Se$_{2}$Te, two-dimensional crystal | DFT-r2SCAN | electron affinity: 5.1 eV
H$_{6}$PtSr$_{2}$ (#64), (110) face, 10.2 Å thick layer | rev-vdW-DF2 | electron affinity: 2.2 eV
Ag2CdSiSSe3 (Cm), (010) surface, 12.2 Å film | MS0 | electron affinity: 4.4 eV
Li$_{2}$MgO$_{4}$Ti (#119), (100) face, 8.1 Å thick layer | WC | electron affinity: 2.5 eV
Mo$_{2}$S$_{2}$SeTe (#6), two-dimensional crystal, 1 monolayer | HSE06+D3(BJ) (remark: doubtful) | electron affinity: 3.6 eV
S$_{2}$Se$_{2}$TiZr, two-dimensional crystal | DFT-r2SCAN (remark: doubtful) | electron affinity: 5.5 eV
Br$_{2}$Pb$_{2}$S (#63), two-dimensional crystal, 1 monolayer | rev-vdW-DF2 | electron affinity: 3.6 eV
potassium cyanide (#9), (010) face, 4.4 Å thick layer | HSE12 | electron affinity: 0.6 eV